First-principles data

At the harmonic transition-state theory on rev-vdW-DF2 level, the surface reaction Mo(C6H6)(CO)3_ads → Mo(C6H6)(CO)2_ads + CO_ads on Mo(110) with an O precoverage of 11.4 × 10¹⁴ atoms/cm² (1.75 nm² cell) (remark: this method missed its lab check on clean surfaces' barriers; the layer has a lower arrangement that the search missed; the layer rearranges into a higher form than its reference, and a lower one may exist) shows a log10 of the reaction probability per collision from the gas (300 °C, if the layer doesn't block it) of 0.0.

According to harmonic transition-state theory on r²SCAN+rVV10//rev-vdW-DF2, the reaction Ru(C6H6)(chd)* → Ru(chd)* + C6H6* on Ru(0001) precovered with 1.3 chd per nm² (1.59 nm² cell, chd: 1,3-cyclohexadiene) (remark: the same calculation in rev-vdW-DF2 missed its lab check on clean surfaces' barriers; the search may have missed a lower arrangement of the layer; the path may rise further; any barrier to entering the layer is left out; only an estimate, as no saddle converged; may be too fast, as any rise to the separated fragments isn't counted) has a log10 of the reaction probability per collision from the gas (300 °C, if the layer doesn't block it) of 0.0.

At the harmonic transition-state theory on rev-vdW-DF2 level, the O2* → 2 O* step over Rh(111) with ethylcyclopentadienyl (EtCp) preadsorbed at 1.9 ligands/nm² (1.57 nm² cell) (remark: this method missed its lab check on clean surfaces' barriers; any barrier to entering the layer is left out) shows a log10 of the reaction probability per collision from the gas (300 °C, if the layer doesn't block it) of 0.0.

According to harmonic transition-state theory on RPBE//rev-vdW-DF2, the reaction C2H2* → 2 CH* on Ir(111) precovered with 7.8 CH per nm² (1.03 nm² cell) (remark: the barrier may be too high, as the path starts above the reactants' lowest state; any barrier to entering the layer is left out) has a log10 of the reaction probability per collision from the gas (300 °C, if the layer doesn't block it) of -3.3.